Computed values

r²SCAN gives Ba<sub>2</sub>PdSn<sub>6</sub> (P-3m1, No. 164) an average volume per atom of 29.2 Å³ per atom.
HSE predicts that a (001) film of MgScNi (about 8 Å thick (on the ordered crystal's own axes), with Cd for the outermost Mg) has a calculated E<sub>g</sub> of 0.00 eV.
HSE gives In5Sn (R32) (remark: doubtful: it includes the strain energy of another functional's geometry) an E<sub>f</sub> of 0.05 eV/atom.
SevenNet-0 (machine-learned potential) predicts that Cd<sub>4</sub>Al<sub>3</sub>GaAs<sub>4</sub>S<sub>4</sub> (R3m, No. 160) has an E<sub>f</sub> of -0.57 eV/atom.
r²SCAN predicts that a neutral germanium vacancy defect (site 1 of 3) in Ge<sub>3</sub>Si (P2<sub>1</sub>/m, No. 11) (+2% biaxial strain in the (001) plane ({10-10} of the parent hexagonal lattice), 32-atom supercell) has a calculated gap between the highest occupied and lowest unoccupied levels of 0.000 eV.
r²SCAN predicts that a substitutional magnesium impurity at the titanium site in Ti<sub>2</sub>CrPt<sub>2</sub>CuAl<sub>2</sub> (P-4m2, No. 115) (1 out of 8) has a density of electronic states g(E) within roughly 0.4 eV on either side of the Fermi level of 0.508 states/eV per atom.
HSE12s gives geikielite (magnesium titanium trioxide) (R-3, No. 148) a calculated widest band gap in the vicinity of the Fermi level of 5.598 eV and a calculated gap between the highest occupied and lowest unoccupied levels of 5.598 eV. Experiment gives it a band gap of 3.7 eV (geikielite).
HSE predicts that a neutral V-on-Rh antisite in V2RhPt (Cmmm) (32-atom cell, from the pure elements) (remark: doubtful: it includes the strain energy of another functional's geometry) has a formation energy of 1.36 eV.
GGA-PBEsol predicts that a substitutional niobium impurity at the aluminum site in L21 TiCo<sub>2</sub>Al (1 out of 8) has a ΔE<sub>sub</sub> of 2.08 eV.
HSE gives Ir<sub>5</sub>InGa<sub>4</sub> (P4/mmm, No. 123) (remark: doubtful: it includes the strain energy of another functional's geometry) an E<sub>f</sub> of -0.52 eV/atom.
r²SCAN gives VSnO<sub>4</sub> (I4<sub>1</sub>md, No. 109) a lattice parameter a of 6.513 Å, a cell length c of 6.196 Å, a ρ of 5.904 g/cm3, an avg. NN distance r<sub>NN</sub> of 1.940 Å and a shortest interatomic distance d<sub>min</sub> of 1.915 Å.
r²SCAN predicts that Ta<sub>2</sub>Mo<sub>13</sub> (P-1, No. 2) has a density of electronic states g(E) within roughly 0.4 eV on either side of the Fermi level of 0.518 states/eV per atom.
r²SCAN predicts that the (001) facet of SrH<sub>4</sub>N<sub>2</sub> (I4<sub>1</sub>/amd, No. 141) (film 13.6 angstroms in thickness) has a surface energy σ of 0.40 J m-2.
r²SCAN predicts that a neutral tin-on-copper antisite defect (next to 1 Au, 2 Cu and 5 Sn) in AuCu<sub>6</sub>Sn<sub>5</sub> (Pm, No. 6) (24-atom supercell) has a density of electronic states g(E) within roughly 0.4 eV on either side of the Fermi level of 0.322 states/eV per atom.
HSE predicts that the (010) facet of NbRuP (Pnma, No. 62) (film 3.7 angstroms in thickness) has a density of electronic states g(E) within roughly 0.2 eV on either side of the Fermi level of 0.689 states/eV per atom.
LDA predicts that the (100) facet of CaRhP (I4<sub>1</sub>md, No. 109) (film 8.2 angstroms in thickness) has a density of electronic states g(E) within roughly 0.2 eV on either side of the Fermi level of 0.498 states/eV per atom.